Computed values

* 2H-tungsten(IV) selenide (P63/mmc): HSE06+D3 E_f -0.6 eV per atom; vs measured: formation enthalpy -185.5 kJ/mol (powder, 298.15 K, fluorine combustion calorimetry)
* Cu2CoSnS4 (I-42m): DFT (PBEsol) E_f -0.3 eV per atom